compound, space group, case, theory, result, experimental value
cubic Cu6O8Sr5, Im-3m, -, DFT-r2SCAN, average volume per atom 14.6 Å^3/atom, -
BaRuO4, Pna21, -, DFT-r2SCAN, calculated minimum vertical gap between the valence and conduction bands 1.22 eV, -
SrZr2CN2, P-3m1, (01-12) surface, DFT-r2SCAN, work function Φ 2.74 eV, -
tetragonal CsHf4NO7, P42/m, -, DFT-HSE06, calculated band gap 4.90 eV, -
orthorhombic germanium selenide, -, start: r²SCAN, GW (G₀W₀@r2SCAN), calculated band gap 1.19 eV, band gap = 1.08 eV (indirect)
triclinic ordered BSe0.5S0.5, P-1, -, DFT-HSE06, average volume per atom 17.8 Å^3/atom, -
AgBiO3, Pn-3, -, DFT-r2SCAN, calculated density 7.89 g/cm³; formation energy ΔEcp relative to the most competing phases 131 meV per atom; E_coh 3.33 eV per atom, "AgBiO3 (ilmenite-type, R-3): density = 8.18 g/cm³ (296 K, from unit cell, neutron powder diffraction)"
triclinic As3CsO6, P-1, -, DFT-HSE06, ΔEf -1.36 eV per atom, -
tetragonal Pd9Si2Zn9, I4mm, -, DFT-r2SCAN, calculated density 9.38 g/cm³; formation energy ΔEcp relative to the most competing phases 34 meV per atom; E_coh 3.48 eV per atom; electronic density of states at the Fermi level N(EF) 0.30 per eV per atom, -
hexagonal BiGa16Y7, P6/mmm, (11-22) facet, DFT-r2SCAN, work function Φ 4.08 eV, -
monoclinic Cs2Ti2O5 (cesium dititanate), C2/m, (0 0 1) facet, r2SCAN+U+rVV10, γ_surf 0.37 J m⁻², -
rhombohedral C3La2N6, R-3c, -, DFT-HSE06, magnetic moment 0.00 μB per atom, -
cubic BiK3O3, I-43m, fluorine-for-oxygen substitution (F_{O}), the study of a defect in HSE06 (on r2SCAN's structures), "defect acceptor charge transition level (CTL) relative to EV from the HSE06 hybrid functional 2.88 eV; distance of the deepest charge transition level from the closer band edge, calculated with HSE06 1.99 eV; HSE06 dopant donor ionization energy EC − ED 2.09 eV", -
monoclinic MnPd3Te8, C2/m, -, r2SCAN+rVV10, ΔEf -0.35 eV per atom, -
cubic Hf3Os8Sn2Ti3, Pm-3m, -, r2SCAN+rVV10, G 135 GPa; Young's modulus (Y) 344 GPa, -
cubic Mo3Sc, Fm-3m, (1 1 0) facet, DFT-r2SCAN, γ_surf 2.18 J m⁻², -